orthorhombic antimony selenide (space group Pnma), vanadium atom occupying a Sb lattice site, on the 4c site with 5 Se neighbours at a mean 2.84 Å / r2SCAN+rVV10 / distance from the V atom to its nearest neighbour, Se (charge +2) 2.23 Å / displacement of the V atom from the lattice site (charge +2) 0.71 Å / distance from the V atom to its nearest neighbour, Se (charge +1) 2.26 Å / displacement of the V atom from the lattice site (charge +1) 0.73 Å / distance from the V atom to its nearest neighbour, Se (charge 0) 2.39 Å / displacement of the V atom from the lattice site (charge 0) 0.49 Å